Simulation summary

According to GGA-PBEsol, GeNb7 [Pm-3] has an E_form of -0.17 eV atom⁻¹.

At the GGA-PBEsol level, Cl8PbSrZn2 [I-4] (in the unit cell of SrCaZn2Cl8) shows a lowest photon energy hν with α ≥ 10 μm⁻¹ of 4.415 eV, a reflectance at 589 nm of 13.14 %, a RI at 589 nm of 2.137, a k (589 nm) of 0.000, a RI at 193 nm of 1.887 and a k (193 nm) of 0.870.

At the PET-OMAD-S (machine-learned potential) level, Pd2Sc3Sn4 [P-6] shows a shear modulus (VRH average) of 30.25 GPa, a polycrystalline Young's modulus (Hill) of 81.69 GPa, a c11 of 134.6 GPa, a c12 of 80.00 GPa, a c13 of 69.01 GPa and a c33 of 117.2 GPa.

According to GGA-PBEsol, FeNi12Ag3 [P4/mmm] has a transverse acoustic velocity vT in polycrystalline form of 2.949 km s⁻¹ and a Debye temperature from elastic constants of 434.3 K.